Calculated properties

Within r2SCAN+U+rVV10, MoF4 in P63/m is found to have a density of 3.77 g/cm³ and an energy above competing phases of 24 meV/atom. Within r2SCAN+rVV10, Nb2Co3As6 in C2/m, No. 12 is found to have a density of 7.95 g/cm³, a cohesive energy of 4.54 eV/atom and a states at Fermi level of 0.443 per eV per atom. ScInHfS5 in P-1, No. 2 was studied in r2SCAN+rVV10, where its density equals 4.64 g/cm³, its energy above competing phases equals 22 meV/atom and its cohesive energy equals 5.20 eV/atom. MgBO2F in I-42m, No. 121 was studied in DFT (r2SCAN), where its density equals 3.34 g/cm³ and its cohesive energy equals 5.78 eV/atom. Ag4Se in Pmn21, No. 31 was studied in r2SCAN+rVV10, where its density equals 9.28 g/cm³, its energy above competing phases equals 14 meV/atom, its cohesive energy equals 3.14 eV/atom and its states at Fermi level equals 0.15 per eV per atom. Within r2SCAN+rVV10, Ag2ZnSb in P4/nmm, No. 129 is found to have a density of 9.03 g/cm³, an energy above competing phases of 166 meV/atom, a cohesive energy of 2.58 eV/atom and a states at Fermi level of 0.30 per eV per atom. RuTa2O7 in Cm, No. 8 was studied in r2SCAN+rVV10, where its density equals 7.15 g/cm³, its energy above competing phases equals 134 meV/atom, its cohesive energy equals 6.76 eV/atom and its states at Fermi level equals 0.11 per eV per atom. Within DFT (r2SCAN), Sr5CoP4 in P21 is found to have a density of 3.58 g/cm³, an energy above competing phases of 140 meV/atom and a cohesive energy of 3.74 eV/atom. YRh3In2 in P-3m1 was studied in DFT (r2SCAN), where its density equals 9.94 g/cm³, its energy above competing phases equals 11 meV/atom, its cohesive energy equals 4.92 eV/atom and its states at Fermi level equals 0.30 per eV per atom. Within r2SCAN+U, FeTiO3F in Cc, No. 9 is found to have a density of 4.38 g/cm³ and an energy above competing phases of 11 meV/atom. In the lab, FeTiO3F (rutile, P42/mnm) shows a density of 4.39 g/cm³ (X-ray density, X-ray cell). Within r2SCAN+rVV10, Nb2MoO7 in C2/m is found to have a density of 4.84 g/cm³, an energy above competing phases of 57 meV/atom, a cohesive energy of 6.59 eV/atom and a states at Fermi level of 0.11 per eV per atom. Al2SiO5 in Cmc21 was studied in DFT (r2SCAN), where its density equals 2.60 g/cm³, its energy above competing phases equals 70 meV/atom and its cohesive energy equals 6.39 eV/atom. In the lab, Al2SiO5 (andalusite, Pnnm) shows a density of 3.16 g/cm³ (printed as specific gravity). Within r2SCAN+rVV10, ZrMo2O7 in P21/c, No. 14 is found to have a density of 5.50 g/cm³, an energy above competing phases of 63 meV/atom, a cohesive energy of 6.36 eV/atom and a states at Fermi level of 0.20 per eV per atom. Within r2SCAN+U, Ag2HfVO5 in Pbcn, No. 60 is found to have a density of 5.96 g/cm³ and an energy above competing phases of 128 meV/atom. Within DFT (r2SCAN), CsMn2SbBr2 in Pnma, No. 62 is found to have a density of 4.11 g/cm³, an energy above competing phases of 91 meV/atom and a cohesive energy of 3.07 eV/atom. Within r2SCAN+rVV10, MgWMo2Se6 in P-1, No. 2 (nonmagnetic calculation) is found to have a density of 7.15 g/cm³, a cohesive energy of 4.57 eV/atom and a states at Fermi level of 0.107 per eV per atom. V6SiC3 in P21/m, No. 11 was studied in DFT (r2SCAN), where its density equals 5.68 g/cm³, its energy above competing phases equals 91 meV/atom, its cohesive energy equals 6.10 eV/atom and its states at Fermi level equals 0.54 per eV per atom. Within DFT (r2SCAN), TmPtScO5 in P3m1, No. 156 is found to have a density of 8.54 g/cm³ and an energy above competing phases of 176 meV/atom. Within DFT (r2SCAN), V7Mn8Si in R3m, No. 160 is found to have a density of 6.33 g/cm³, an energy above competing phases of 46 meV/atom, a cohesive energy of 4.18 eV/atom and a states at Fermi level of 0.47 per eV per atom. Within DFT (r2SCAN), Mn3As in Pm-3n, No. 223 is found to have a density of 6.99 g/cm³, an energy above competing phases of 177 meV/atom, a cohesive energy of 3.24 eV/atom and a states at Fermi level of 0.58 per eV per atom. Within DFT (r2SCAN), TlAuS2 in Cmcm, No. 63 is found to have a density of 6.67 g/cm³, an energy above competing phases of 50 meV/atom and a cohesive energy of 3.07 eV/atom. Within r2SCAN+U, Cu2Co3O4 in Pca21, No. 29 is found to have a density of 5.64 g/cm³ and an energy above competing phases of 40 meV/atom. RuIrTeO6 in P42nm was studied in r2SCAN+rVV10, where its density equals 8.45 g/cm³, its energy above competing phases equals 111 meV/atom, its cohesive energy equals 4.78 eV/atom and its states at Fermi level equals 0.37 per eV per atom. In2SiO5 in P21/c was studied in DFT (r2SCAN), where its density equals 5.31 g/cm³, its energy above competing phases equals 92 meV/atom and its cohesive energy equals 5.17 eV/atom. Mo5Si2 in Pmm2, No. 25 was studied in DFT (r2SCAN), where its density equals 8.78 g/cm³, its energy above competing phases equals 42 meV/atom, its cohesive energy equals 5.66 eV/atom and its states at Fermi level equals 0.47 per eV per atom. Within r2SCAN+rVV10, Zn2TiTe4 in P-3m1, No. 164 is found to have a density of 5.73 g/cm³, an energy above competing phases of 152 meV/atom, a cohesive energy of 3.12 eV/atom and a states at Fermi level of 0.54 per eV per atom. Mn2Co4Ga in P21/m, No. 11 was studied in DFT (r2SCAN), where its density equals 8.21 g/cm³, its cohesive energy equals 4.18 eV/atom and its states at Fermi level equals 0.622 per eV per atom. Within DFT (r2SCAN), BaMoS3 in P-1, No. 2 is found to have a density of 4.51 g/cm³, an energy above competing phases of 83 meV/atom, a cohesive energy of 4.78 eV/atom and a states at Fermi level of 0.13 per eV per atom. Ti2RhCu2Ge2Si2 in P212121, No. 19 was studied in DFT (r2SCAN), where its density equals 6.80 g/cm³, its energy above competing phases equals 166 meV/atom, its cohesive energy equals 4.78 eV/atom and its states at Fermi level equals 0.36 per eV per atom. Y2ZnSe4 spinel was studied in r2SCAN+rVV10, where its density equals 5.00 g/cm³ and its cohesive energy equals 4.78 eV/atom. LiAgSn2F10·2H2O in P1, No. 1 was studied in DFT (r2SCAN), where its density equals 3.96 g/cm³, its energy above competing phases equals 10 meV/atom and its cohesive energy equals 3.85 eV/atom. CoTa2S6 in Pm, No. 6 was studied in r2SCAN+rVV10, where its density equals 6.02 g/cm³, its energy above competing phases equals 0 meV/atom and its cohesive energy equals 5.44 eV/atom.